DFT results

* tetragonal P1 Ta1 (I41md, #109), freestanding 1.14-nm-thick (001)-oriented thin film, asymmetric slab of 8 atomic layers, ordered N adlayer (9 atoms/nm²) on the Ta-terminated top surface: r2SCAN meta-GGA separation of atomic planes 1 and 2 from the top after relaxation 1.170 Å, separation of atomic planes 2 and 3 from the top after relaxation 1.835 Å, separation of atomic planes 3 and 4 from the top after relaxation 0.964 Å